Calculated properties

Si(111), with one H on each top Si atom, etch step (*Si)GeH(OH)2 + HF(g) + H2O(g) → *SiH + GeHF(OH)2(g) + H2O(g) (HF breaking the last Ge-Si back bond, with H2O as the proton's relay), 1.15 nm² cell by transition-state theory on rev-vdW-DF2//r²SCAN+rVV10 (remark: r2SCAN+rVV10 missed its lab check on barriers) => log10 of the rate constant of crossing the barrier in s⁻¹ (from the adsorbed state, 25 °C) -20.6, log10 of the rate constant of crossing the barrier in s⁻¹ (from the adsorbed state, 250 °C) -6.2, log10 of the rate constant of crossing the barrier in s⁻¹ (from the adsorbed state, 600 °C) 1.4
alpha-cristobalite SiO2 (101) surface, single silanol coverage 4.9 /nm², reaction O-WF5* + H2O2 → O-WF4(OOH)* + HF (co-reactant's ligand exchange; following O-H* + WF6 → O-WF5* + HF; the grafted W is bonded to one O of the surface), 1.63 nm² cell by transition-state theory on RPBE//r²SCAN+rVV10 (remark: r2SCAN+rVV10 missed its lab check on barriers; a lower path may exist; the products lie above the transition state) => log10 of the rate constant of crossing the barrier in s⁻¹ (from the adsorbed state, 300 °C) -0.2, log10 of the rate constant of crossing the barrier in s⁻¹ (from the adsorbed state, 400 °C) 1.4
otherwise H-passivated Si(001)-2×1 surface, reaction H* + Cl* → HCl(g) (recombinative desorption) at neighbouring atoms of two dimers in one row (Si-H and Ge-Cl), 2.36 nm² cell by transition-state theory on HSE06-D3(BJ)//r²SCAN+rVV10 (remark: r2SCAN+rVV10 missed its lab check on barriers; a lower path may exist; the saddle may be that of another motion) => log10 of the rate constant of crossing the barrier in s⁻¹ (400 °C) -5.1, log10 of the rate constant of crossing the barrier in s⁻¹ (600 °C) -0.5, log10 of the rate constant of crossing the barrier in s⁻¹ (800 °C) 2.3, log10 of the rate constant of crossing the barrier in s⁻¹ (1000 °C) 4.3